Simulation summary

At the r2SCAN with HSE06 band edges level, crystalline Au3Ta on amorphous ZrO2 with 2 O/nm² between them (remark: a learned potential made the glass; doubtful) shows a hole Schottky barrier of 3.401 eV.
According to r2SCAN with hybrid band edges, Ba₀.₉Al₀.₁O₁.₀₅ on a 4H-SiC substrate (remark: a learned potential made the glass) has a valence band discontinuity (barrier for holes) of 1.149 eV.